Computed values

HSE06 ΔSCF on r²SCAN geometries gives a Zn atom (neighbours O at 2.03, 2.06, 2.14 and 2.16 Å; H at 1.64 Å; nearest metal Zn at 2.62 Å; 1.64 Å from the defect) at interstitial H (charge -1; as H on metal; nearest metals Zn at 1.6 Å, Zn at 1.7 Å, Zn at 2.7 Å, Zn at 2.7 Å and Zn at 2.8 Å) in amorphous ternary oxide containing indium and zinc in a mole ratio of 1 to 5 (remark: not checked against measurements; a learned potential made the glass; usually not the lowest form at this charge; without the cell's charged background, about 0.2 eV higher per unit of positive charge) a core-level Zn 2p binding-energy shift (relative to its element's mean in the defect-free film) of 0.18 eV.

HSE06 ΔSCF on r²SCAN geometries predicts that a Zn atom (neighbours O at 1.87, 1.89 and 1.91 Å; nearest metal Ga at 2.98 Å; 2.7 Å from the defect) at an O vacancy (charge +2; the missing O was bonded to 1 In, 2 Ga and 1 Zn; nearest metals Ga at 2.2 Å, Ga at 2.2 Å, In at 2.3 Å, Zn at 2.7 Å and In at 3.3 Å) in a-InGaZnO4 (remark: not checked against measurements; a learned potential made the glass; without the cell's charged background, about 0.2 eV higher per unit of positive charge) has a core-level Zn 2p binding-energy shift (relative to its element's mean in the defect-free film) of 0.73 eV.

r²SCAN ΔSCF gives a metal with a share of the trapped electrons at interstitial H (charge -1; with two electrons trapped on metals) in amorphous phase of In-Ga-Zn-O with 5:1:6 cation stoichiometry (remark: not checked against measurements; a learned potential made the glass; without the cell's charged background, about 0.2 eV higher per unit of positive charge; most sites may ionize in a larger cell; some sites aren't minima in HSE06; most sites include a lasting rearrangement of the glass; most sites are probably less stable than at charge +1) a core-level Zn 2p binding-energy shift (relative to its element's mean in the defect-free film, lowest of 7 sites where that is Zn) of -0.53 eV and a core-level Zn 2p binding-energy shift (relative to its element's mean in the defect-free film, highest of 7 sites where that is Zn) of 0.35 eV.

r²SCAN ΔSCF predicts that niobium on the zinc site in ZnO (charge +3, atom: Zn with 3 O at 1.90 Å, 5.4 Å from the defect) (remark: such values missed their lab check, which had only other elements) has a core-level Zn 2p binding-energy shift (relative to the perfect crystal) of 1.65 eV, an initial-state part of the Zn 2p shift (relative to the perfect crystal) of 1.82 eV and a final-state (screening) part of the Zn 2p shift (relative to the perfect crystal) of -0.17 eV.